Calculated properties

Within PBE, the La-Co-Al compound LaCo2Al3 (Cmcm) is found to have a volume of 17.0 Å³ per atom.

Within MACE-MPA-0 (machine-learned potential), chromium iron arsenide (CrFeAs2) (P-3m1) (+1% isotropic strain within the (0001) plane) (remark: doubtful: it relaxed to a cell whose proportions differ from the given one's by over 8%) is found to have an energy relative to the unstrained cell of 0.475 meV/atom and a mean in-plane stress, positive in tension of 0.481 GPa.

copper rhodium selenide (CuRh2Se4) (Fd-3m) was studied in PBEsol, where its volume equals 19.1 Å³ per atom.

ordered GaP0.4As0.6 (I-4m2) (-2.4% equibiaxial strain in (001), other strain components zero) was studied in LDA, where its hole mass (harmonic mean over directions) equals 0.157 m_e, its energy relative to the unstrained cell equals 15.46 meV/atom and its mean in-plane stress, positive in tension equals -4.967 GPa.